Simulation summary

## hexagonal La2O3 [P-3m1], F on O's site next to a vacancy of O, charge -3, spin 1, on the O site with 6 La at a mean 2.73 Å and the O site with 4 La at a mean 2.39 Å, about C1 symmetry, nucleus: O with 4 La at 2.30 to 2.46 Å, 2.43 Å from the atom with the most spin
PBEsol on HSE06 geometries results
remark: the ground state is unsure
isotropic ¹⁷O hyperfine coupling a: -0.04 MHz
axial ¹⁷O hyperfine coupling b (A∥ = a + 2b): 1.20 MHz
quadrupole coupling eQVzz/h of ¹⁷O: -1.09 MHz
net spin on the atom (in its Voronoi cell): 0.102 electrons

## cubic Sc2O3 [Ia-3], vacancy of Sc, on the Sc site with 6 O neighbours at a mean 2.12 Å, net spin 0 μB at charge -1 and 1 μB at charge -2, in a metastable form at charge -2
HISS results
remark: one charge is never the lowest (negative U); this method missed its lab check
transition level above valence band (-1/-2): 2.52 eV
transition level below conduction band (-1/-2): 4.14 eV

## surface reaction CHCHCCH(O)CH<sub>2</sub>CH<sub>2</sub>CC_ads → CCHCCH(O)CH<sub>2</sub>CH<sub>2</sub>CC_ads + H_ads on single-crystal Ir(100)
rev-vdW-DF2 results
remark: not checked against measurements
reaction energy (each species adsorbed separately): 0.32 eV

## cubic SrTiO<sub>3</sub> (Pm-3m) containing 1.0×10²¹ cm⁻³ substitutional Zr on Ti sites (6.25% site fraction), periodically doped with neutral impurities, r2SCAN cell parameters from before doping, excluding SOC
TASK on r2SCAN geometries results
remark: the same calculation in HSE06 missed its lab check; forms that distort the whole host were lower
computed change in the band gap on doping (between the host-like band edges): 0.068 eV

## gallium zinc oxide (amorphous, 5 Ga per 1 Zn), Ga atom (bonded to 5 O; to 4 O without the defect; 3.45 Å from the defect) at interstitial H (charge -1; as H on metal; nearest metals Zn at 1.6 Å, Ga at 1.8 Å, Ga at 2.7 Å, Ga at 2.8 Å and Ga at 2.8 Å)
r²SCAN results
remark: not checked against measurements; a learned potential made the glass; usually not the lowest form at this charge; without the cell's charged background, about 0.2 eV higher per unit of positive charge; with the core hole its sign may differ
initial-state Ga 1s binding-energy shift (relative to its element's mean in the defect-free film): -0.24 eV
initial-state Ga 1s binding-energy shift (relative to the same atom without the defect): -0.31 eV

## Langmuir–Hinshelwood step Ni(tmeda)Cl<sub>2</sub>* + AlI<sub>3</sub>* → Ni(tmeda)Cl* + AlClI<sub>3</sub>* on Al-terminated NiAl(100), tmeda: tetramethylethylenediamine
rev-vdW-DF2 results
remark: this method missed its lab check; the barrier may be far too high, as the path may not begin at the reactant's lowest pose; only an estimate, as no saddle converged; further bonds break past the saddle
activation barrier from the separately adsorbed reactants: 0.51 eV

## wurtzite gallium mononitride [P6<sub>3</sub>mc], substitutional arsenic on the nitrogen site paired with substitutional magnesium on the gallium site (AsN–MgGa), ground-state configuration in each charge state
DD-r2SCAN results
remark: the pair may not be bound; not checked against measurements
relaxation volume (charge -1, Fermi level at the valence band top): 19.0 Å³
relaxation volume (charge -1, Fermi level at the conduction band bottom): 12.9 Å³
slope of the formation energy with tensile biaxial strain in the (001) plane (charge -1, Fermi level at the valence band top): -391 meV/%
slope of the formation energy with tensile strain under uniaxial stress along [100] (charge -1, Fermi level at the valence band top): -132 meV/%

## elementary step Al(C<sub>2</sub>H<sub>5</sub>)<sub>3</sub>Cl* → Al(C<sub>2</sub>H<sub>5</sub>)<sub>2</sub>Cl* + C<sub>2</sub>H<sub>5</sub>* over Al/Cu-terminated CuAl<sub>2</sub>(101) (θ phase)
optB88-vdW//rev-vdW-DF2 results
remark: this method puts whole depositions too far uphill
reaction energy (each species adsorbed separately): -0.74 eV

## [Hf(H<sub>3</sub>SiO<sub>4</sub>)<sub>2</sub>(OH)<sub>4</sub>]²⁻ in aqueous solution, octahedral, singlet, ligand bound by 2 O, protonated at O ×6; ligand, in any protonation state: silicate
B3LYP-D4/C-PCM with no outer waters results
highest harmonic wavenumber: 3842 cm-1

## 4H-carborundum, rhodium at an interstitial site (Rh<sub>i</sub>), 4H polytype, charge 0, spin 1/2, about C1 symmetry, nucleus: Si with 4 C at 1.78 to 1.89 Å, 5.3 Å from the atom with the most spin
r2SCAN on HSE06 geometries results
remark: the isotropic part lacks core polarization
isotropic ²⁹Si hyperfine coupling a: -19.9 MHz
axial ²⁹Si hyperfine coupling b (A∥ = a + 2b): -2.60 MHz

## the gas-phase protolysis MoH2(O)Cl2 + H2 → MoH3(O)Cl + HCl
r2SCAN-D4//ωB97X-D3(BJ) results
remark: the same calculation in ωB97M-V missed its lab check on transition metals' reaction enthalpies
reaction enthalpy at 298 K: 90.3 kJ/mol

## In-Ga-Zn oxide (amorphous, 1:3:2 metal atomic ratio), O atom (neighbours Ga at 1.83 Å (which has 4 O), Ga at 1.86 Å (4 O), Zn at 1.99 Å (4 O)), defect-free quenched configuration #8
r2SCAN ΔSCF results
remark: not checked against measurements; a learned potential made the glass
core-level O 1s binding-energy shift (relative to its element's mean in the defect-free film): 0.18 eV

## hydroxylated monoclinic HfO2(001), with 7.6 bridging OH per nm², C atom (in C11H24HfN3; bonded to 3 H and N; C-N 1.47 Å; one of 2 alike) of reacted HfCp(NMe2)3 (turned into C11H24HfN3 (with H from the slab, on Hf and O)), coverage 0.95 per nm²
r2SCAN+rVV10 results
remark: other products may be lower
bond length C-H: 1.09 Å
height above the adsorbate-free surface's top heavy atom: 1.8 Å

## diamond cubic elemental silicon, substitutional sulfur atom paired with carbon at an interstitial site (S<sub>Si</sub>–C<sub>i</sub>), ground-state configuration in each charge state
HSE results
change in formation energy at a hydrostatic volume change of -1.5% (charge +1, Fermi level at the valence band top): 56 meV
change in formation energy at a hydrostatic volume change of +1.5% (charge +1, Fermi level at the valence band top): -56 meV
change in formation energy at -2% biaxial strain in the (001) plane in the most favourable orientation (charge +1, Fermi level at the valence band top): -192 meV
change in formation energy at +2% biaxial strain in the (001) plane in the most favourable orientation (charge +1, Fermi level at the valence band top): -114 meV
change in formation energy at -1% strain under uniaxial stress along [110] in the most favourable orientation (charge +1, Fermi level at the valence band top): -15 meV
change in formation energy at +1% strain under uniaxial stress along [110] in the most favourable orientation (charge +1, Fermi level at the valence band top): -38 meV

## Al7BN8 [Cm], Ba on B's site, an ordered alloy
r²SCAN results
unpaired electrons (charge +2): 1
unpaired electrons (charge +1): 0.0
unpaired electrons (charge 0): 1
unpaired electrons (charge -1): 0.0

## wurtzite AlN [P63mc], Sc on Al's site next to a vacancy of Al, charge 0, spin 3/2, about Cs symmetry, nucleus: Al with 4 N at 1.87 to 1.89 Å, 1.87 Å from the atom with the most spin, mean of 2 alike, the higher in isotropic coupling's size of 2 such
HSE results
net spin on the atom (in its Voronoi cell): -0.001 electrons
net s spin on the atom (in its PAW sphere): -0.003 electrons
net p spin on the atom (in its PAW sphere): -0.005 electrons
net d spin on the atom (in its PAW sphere): 0.004 electrons